Calculated properties

Formula, Symmetry, System, Method, Remark, Substitutional energy [eV]
GaAl2BP4, "Pmm2, No. 25", "Ge(B), 1 in 4", PET-MAD-S 1.6 (machine-learned potential), -, -0.73
ordered GaP0.5As0.5, "C2, No. 5", "C(P) (site 3 of 3), 1 in 9", r2SCAN meta-GGA, doubtful: it includes the strain energy of another functional's geometry, 2.93
GaSc3O6, R-3, "Pb substituting for Sc (site 1 of 2), 1 in 12", r2SCAN+rVV10, doubtful: it includes the strain energy of another functional's geometry, 8.43
TaWGe2Si2, "Amm2, No. 38", "Al(Ge) (next to 5 Si, 2 Ta and 3 W), 1 in 12", DFT-LDA, doubtful: it includes the strain energy of another functional's geometry, -0.08
NbMo3S8, "Pmm2, No. 25", "Al(Mo) (site 1 of 3), 1 in 6", PBE+D3(BJ), -, 3.14
WSeS (tungsten sulfide selenide), "P-1, No. 2", "Bi(Se) (site 1 of 2), 1 in 8", rev-vdW-DF2, doubtful: it includes the strain energy of another functional's geometry, 2.37
ordered Si0.5Ge0.5, "P3m1, No. 156", "P(Si), 1 in 18", rSCAN, doubtful: it includes the strain energy of another functional's geometry, 0.32
ordered ZnSe0.5Te0.5, "P3m1, No. 156", "P(Se) (site 2 of 3), 1 in 9", r2SCAN meta-GGA, doubtful: it includes the strain energy of another functional's geometry, 1.83
SnPtSe4, "P2/m, No. 10", "Sb(Se) (next to 1 Pt and 2 Sn), 1 in 16", rev-vdW-DF2, -, 0.86
Ge5HfN8, "Pm, No. 6", "O(N) (site 1 of 8), 1 in 16", r2SCAN meta-GGA, doubtful: it includes the strain energy of another functional's geometry, -0.76
Te5Se, "C2, No. 5", "Bi(Se), 1 in 6", DFT (PBEsol), doubtful, -0.09
B20 AuBe, -, "In(Au), 1 in 16", DFT (PBEsol), doubtful, 0.65